First-principles data

SnRb2Br2Cl4 (I4/mmm) by r2SCAN+rVV10 shifted to the HSE06 gap → direct optical absorption onset E_onset at 1 μm⁻¹ 3.60 eV, computed absorption edge offset above Eg 0.53 eV, direct optical absorption onset E_onset at 10 μm⁻¹ 4.44 eV, direct absorption coefficient at 589 nm 0.00 per μm, ideal solar cell efficiency for a 0.5 μm thick absorber with direct absorption only 0.8 %
MnLiP3O9 (P2_12_12_1) by r2SCAN+U shifted to the HSE06 gap → direct optical absorption onset E_onset at 1 μm⁻¹ 6.62 eV, computed absorption edge offset above Eg 0.78 eV, direct optical absorption onset E_onset at 10 μm⁻¹ 8.50 eV, direct absorption coefficient at 589 nm 0.00 per μm, ideal solar cell efficiency for a 0.5 μm thick absorber with direct absorption only 0.0 %
calcium metaniobate (C2/m) by r2SCAN shifted to the HSE06 gap → direct optical absorption onset E_onset at 1 μm⁻¹ 5.64 eV, computed absorption edge offset above Eg 0.36 eV, direct optical absorption onset E_onset at 10 μm⁻¹ 5.91 eV, direct absorption coefficient at 589 nm 0.00 per μm, ideal solar cell efficiency for a 0.5 μm thick absorber with direct absorption only 0.0 %
C4H4N2O2 (Pbca) by r2SCAN+rVV10 shifted to the HSE06 gap → direct optical absorption onset E_onset at 1 μm⁻¹ 6.71 eV, computed absorption edge offset above Eg 0.46 eV, direct optical absorption onset E_onset at 10 μm⁻¹ 7.60 eV, direct absorption coefficient at 589 nm 0.00 per μm, ideal solar cell efficiency for a 0.5 μm thick absorber with direct absorption only 0.0 %
GdWO4Cl (C2/m) by r2SCAN shifted to the HSE06 gap → direct optical absorption onset E_onset at 1 μm⁻¹ 5.25 eV, computed absorption edge offset above Eg 0.67 eV, direct optical absorption onset E_onset at 10 μm⁻¹ 5.73 eV, direct absorption coefficient at 589 nm 0.00 per μm, ideal solar cell efficiency for a 0.5 μm thick absorber with direct absorption only 0.0 %
LaMo(PO4)2 (P-3m1) by r2SCAN+U shifted to the HSE06 gap → direct optical absorption onset E_onset at 1 μm⁻¹ 4.04 eV, computed absorption edge offset above Eg 0.43 eV, direct optical absorption onset E_onset at 10 μm⁻¹ 4.93 eV, direct absorption coefficient at 589 nm 0.00 per μm, ideal solar cell efficiency for a 0.5 μm thick absorber with direct absorption only 0.1 %
BaNbAsO6 (P312) by r2SCAN shifted to the HSE06 gap → direct optical absorption onset E_onset at 1 μm⁻¹ 4.56 eV, computed absorption edge offset above Eg 0.84 eV, direct optical absorption onset E_onset at 10 μm⁻¹ 5.04 eV, direct absorption coefficient at 589 nm 0.00 per μm, ideal solar cell efficiency for a 0.5 μm thick absorber with direct absorption only 0.0 %
Cs3Rb3Zn2O5 (Cm) by r2SCAN shifted to the HSE06 gap → direct optical absorption onset E_onset at 1 μm⁻¹ 3.09 eV, computed absorption edge offset above Eg 0.13 eV, direct optical absorption onset E_onset at 10 μm⁻¹ 4.11 eV, direct absorption coefficient at 589 nm 0.00 per μm, ideal solar cell efficiency for a 0.5 μm thick absorber with direct absorption only 3.4 %
FeRb3S3 (Cmce) by r2SCAN+rVV10 shifted to the HSE06 gap → direct optical absorption onset E_onset at 1 μm⁻¹ 2.85 eV, computed absorption edge offset above Eg 0.05 eV, direct optical absorption onset E_onset at 10 μm⁻¹ 3.18 eV, direct absorption coefficient at 589 nm 0.00 per μm, ideal solar cell efficiency for a 0.5 μm thick absorber with direct absorption only 6.4 %
KTl2BiCl6 (R3) by r2SCAN+rVV10 shifted to the HSE06 gap → direct optical absorption onset E_onset at 1 μm⁻¹ 4.60 eV, computed absorption edge offset above Eg 0.12 eV, direct optical absorption onset E_onset at 10 μm⁻¹ 4.96 eV, direct absorption coefficient at 589 nm 0.00 per μm, ideal solar cell efficiency for a 0.5 μm thick absorber with direct absorption only 0.0 %
CdZn2(PO4)2 (P-1) by r2SCAN shifted to the HSE06 gap → direct optical absorption onset E_onset at 1 μm⁻¹ 5.72 eV, computed absorption edge offset above Eg 0.97 eV, direct optical absorption onset E_onset at 10 μm⁻¹ 6.71 eV, direct absorption coefficient at 589 nm 0.00 per μm, ideal solar cell efficiency for a 0.5 μm thick absorber with direct absorption only 0.0 %
C6H2N2S2 (P-1) by r2SCAN+rVV10 shifted to the HSE06 gap → direct optical absorption onset E_onset at 1 μm⁻¹ 3.01 eV, computed absorption edge offset above Eg 0.11 eV, direct optical absorption onset E_onset at 10 μm⁻¹ 3.19 eV, direct absorption coefficient at 589 nm 0.00 per μm, ideal solar cell efficiency for a 0.5 μm thick absorber with direct absorption only 4.3 %
ReRbF8 (P4/nmm) by r2SCAN shifted to the HSE06 gap → direct optical absorption onset E_onset at 1 μm⁻¹ 4.10 eV, computed absorption edge offset above Eg 0.43 eV, direct optical absorption onset E_onset at 10 μm⁻¹ 4.76 eV, direct absorption coefficient at 589 nm 0.00 per μm, ideal solar cell efficiency for a 0.5 μm thick absorber with direct absorption only 0.1 %
chlorobenzoic acid (P2_1) by r2SCAN+rVV10 shifted to the HSE06 gap → direct optical absorption onset E_onset at 1 μm⁻¹ 3.46 eV, computed absorption edge offset above Eg 0.01 eV, direct optical absorption onset E_onset at 10 μm⁻¹ 3.48 eV, direct absorption coefficient at 589 nm 0.00 per μm, ideal solar cell efficiency for a 0.5 μm thick absorber with direct absorption only 1.4 %
C19H13BrOS (P-1) by r2SCAN+rVV10 shifted to the HSE06 gap → direct optical absorption onset E_onset at 1 μm⁻¹ 3.25 eV, computed absorption edge offset above Eg 0.07 eV, direct optical absorption onset E_onset at 10 μm⁻¹ 3.25 eV, direct absorption coefficient at 589 nm 0.00 per μm, ideal solar cell efficiency for a 0.5 μm thick absorber with direct absorption only 2.5 %
F (Cmce) by r2SCAN+rVV10 shifted to the HSE06 gap → direct optical absorption onset E_onset at 1 μm⁻¹ 6.29 eV, computed absorption edge offset above Eg 0.10 eV, direct optical absorption onset E_onset at 10 μm⁻¹ 6.66 eV, direct absorption coefficient at 589 nm 0.00 per μm, ideal solar cell efficiency for a 0.5 μm thick absorber with direct absorption only 0.0 %
C10H13BiI2O2 (C2/c) by r2SCAN shifted to the HSE06 gap with spin–orbit coupling → direct optical absorption onset E_onset at 1 μm⁻¹ 3.11 eV, computed absorption edge offset above Eg 0.02 eV, direct optical absorption onset E_onset at 10 μm⁻¹ 3.12 eV, direct absorption coefficient at 589 nm 0.00 per μm, ideal solar cell efficiency for a 0.5 μm thick absorber with direct absorption only 3.3 %
MnTlBr2Cl (P4/mmm) by r2SCAN+U+rVV10 shifted to the HSE06 gap → direct optical absorption onset E_onset at 1 μm⁻¹ 4.69 eV, computed absorption edge offset above Eg 0.43 eV, direct optical absorption onset E_onset at 10 μm⁻¹ 5.03 eV, direct absorption coefficient at 589 nm 0.00 per μm, ideal solar cell efficiency for a 0.5 μm thick absorber with direct absorption only 0.0 %
PaCsH2F8 (P-3) by r2SCAN shifted to the HSE06 gap with spin–orbit coupling → direct optical absorption onset E_onset at 1 μm⁻¹ 7.16 eV, computed absorption edge offset above Eg 0.68 eV, direct optical absorption onset E_onset at 10 μm⁻¹ 7.91 eV, direct absorption coefficient at 589 nm 0.00 per μm, ideal solar cell efficiency for a 0.5 μm thick absorber with direct absorption only 0.0 %
Ba3GeO5 (R3m) by r2SCAN shifted to the HSE06 gap → direct optical absorption onset E_onset at 1 μm⁻¹ 4.48 eV, computed absorption edge offset above Eg 0.23 eV, direct optical absorption onset E_onset at 10 μm⁻¹ 5.52 eV, direct absorption coefficient at 589 nm 0.00 per μm, ideal solar cell efficiency for a 0.5 μm thick absorber with direct absorption only 0.0 %
C15H14FNO4 (Pc) by r2SCAN+rVV10 shifted to the HSE06 gap → direct optical absorption onset E_onset at 1 μm⁻¹ 5.20 eV, computed absorption edge offset above Eg 0.10 eV, direct optical absorption onset E_onset at 10 μm⁻¹ 5.56 eV, direct absorption coefficient at 589 nm 0.00 per μm, ideal solar cell efficiency for a 0.5 μm thick absorber with direct absorption only 0.0 %
CrCoAgF6 (P-31c) by r2SCAN+U shifted to the HSE06 gap → direct optical absorption onset E_onset at 1 μm⁻¹ 4.86 eV, computed absorption edge offset above Eg 0.15 eV, direct optical absorption onset E_onset at 10 μm⁻¹ 4.93 eV, direct absorption coefficient at 589 nm 0.00 per μm, ideal solar cell efficiency for a 0.5 μm thick absorber with direct absorption only 0.0 %
Sb2O6S (P2_12_12) by r2SCAN+rVV10 shifted to the HSE06 gap → direct optical absorption onset E_onset at 1 μm⁻¹ 5.35 eV, computed absorption edge offset above Eg 0.14 eV, direct optical absorption onset E_onset at 10 μm⁻¹ 5.40 eV, direct absorption coefficient at 589 nm 0.00 per μm, ideal solar cell efficiency for a 0.5 μm thick absorber with direct absorption only 0.0 %
CrMnKCl6 (P-31c) by r2SCAN+U+rVV10 shifted to the HSE06 gap → direct optical absorption onset E_onset at 1 μm⁻¹ 3.43 eV, computed absorption edge offset above Eg 0.07 eV, direct optical absorption onset E_onset at 10 μm⁻¹ 5.07 eV, direct absorption coefficient at 589 nm 0.00 per μm, ideal solar cell efficiency for a 0.5 μm thick absorber with direct absorption only 1.0 %
C6H21Cl3N2 (P2_1) by r2SCAN+rVV10 shifted to the HSE06 gap → direct optical absorption onset E_onset at 1 μm⁻¹ 7.12 eV, computed absorption edge offset above Eg 0.12 eV, direct optical absorption onset E_onset at 10 μm⁻¹ 7.48 eV, direct absorption coefficient at 589 nm 0.00 per μm, ideal solar cell efficiency for a 0.5 μm thick absorber with direct absorption only 0.0 %
RbCmCl4 (P-1) by r2SCAN+rVV10 shifted to the HSE06 gap → direct optical absorption onset E_onset at 1 μm⁻¹ 6.03 eV, computed absorption edge offset above Eg 0.12 eV, direct optical absorption onset E_onset at 10 μm⁻¹ 6.15 eV, direct absorption coefficient at 589 nm 0.00 per μm, ideal solar cell efficiency for a 0.5 μm thick absorber with direct absorption only 0.0 %
Mn2Si2O7 (Cmcm) by r2SCAN+U shifted to the HSE06 gap → direct optical absorption onset E_onset at 1 μm⁻¹ 3.29 eV, computed absorption edge offset above Eg 0.13 eV, direct optical absorption onset E_onset at 10 μm⁻¹ 3.53 eV, direct absorption coefficient at 589 nm 0.00 per μm, ideal solar cell efficiency for a 0.5 μm thick absorber with direct absorption only 2.1 %
CrPbLiCl6 (P-31c) by r2SCAN+U shifted to the HSE06 gap → direct optical absorption onset E_onset at 1 μm⁻¹ 3.28 eV, computed absorption edge offset above Eg 0.15 eV, direct optical absorption onset E_onset at 10 μm⁻¹ 3.57 eV, direct absorption coefficient at 589 nm 0.00 per μm, ideal solar cell efficiency for a 0.5 μm thick absorber with direct absorption only 2.4 %
ZnSrOSe (P2_12_12_1) by r2SCAN shifted to the HSE06 gap → direct optical absorption onset E_onset at 1 μm⁻¹ 3.43 eV, computed absorption edge offset above Eg 0.06 eV, direct optical absorption onset E_onset at 10 μm⁻¹ 4.33 eV, direct absorption coefficient at 589 nm 0.00 per μm, ideal solar cell efficiency for a 0.5 μm thick absorber with direct absorption only 1.6 %
Rb3Ag2Cl5 (Immm) by r2SCAN+rVV10 shifted to the HSE06 gap → direct optical absorption onset E_onset at 1 μm⁻¹ 4.53 eV, computed absorption edge offset above Eg 0.90 eV, direct optical absorption onset E_onset at 10 μm⁻¹ 5.75 eV, direct absorption coefficient at 589 nm 0.00 per μm, ideal solar cell efficiency for a 0.5 μm thick absorber with direct absorption only 0.0 %
InBa2O3I (P4/nmm) by r2SCAN+rVV10 shifted to the HSE06 gap → direct optical absorption onset E_onset at 1 μm⁻¹ 3.18 eV, computed absorption edge offset above Eg 0.20 eV, direct optical absorption onset E_onset at 10 μm⁻¹ 4.36 eV, direct absorption coefficient at 589 nm 0.00 per μm, ideal solar cell efficiency for a 0.5 μm thick absorber with direct absorption only 3.5 %
VP4O12 (C2/c) by r2SCAN+U shifted to the HSE06 gap → direct optical absorption onset E_onset at 1 μm⁻¹ 3.24 eV, computed absorption edge offset above Eg 0.07 eV, direct optical absorption onset E_onset at 10 μm⁻¹ 3.88 eV, direct absorption coefficient at 589 nm 0.00 per μm, ideal solar cell efficiency for a 0.5 μm thick absorber with direct absorption only 0.8 %